First-principles data

compound	symmetry	system	theory	result
Hf5Al3N(10-10) surface	P63/mcm	-	r²SCAN	work function 4.6 eV
Y6GaS4(130) surface	Cmcm	different surface termination	r2SCAN+rVV10	surface energy γ 1.2 J m⁻²